Simulation summary

## tetragonal ordered Cd₀.₂Hg₀.₄Zn₀.₄Se (#119), (001)-plane biaxial strain: -2%
r2SCAN+SOC results
calculated band gap: 0.33 eV

## Cs2CaI2Cl2 (I4/mmm)
vdW-DF3-opt2 results
elastic constant C33: 36.01 GPa
elastic constant C44: 2.91 GPa
highest zone-centre vibration of the computed cell: 248.9 cm⁻¹
Poisson's ratio (Hill average): 0.335
longitudinal speed of sound in a polycrystal: 2.597 km/s
transverse speed of sound in a polycrystal: 1.293 km/s

## orthorhombic sodium aurate (#63)
DFT (r2SCAN) results
calculated smallest direct gap: 1.880 eV

## Ta2ZrN3 (P-62c)
LAK results
density of states within about 0.4 eV of the Fermi level: 0.230 states/eV per atom